Simulation summary

Task: estimate the optB88-vdW result for CSi3 (space group P2/m).
Answer: volume 15 Å³/atom

Q: What does PBEsol give for the (010) surface of SnGe5 (space group Imm2) (6.2 Å film, hydrogen-capped)?
A: The surface energy relative to the bulk and H2 molecules is 0.370 J/m².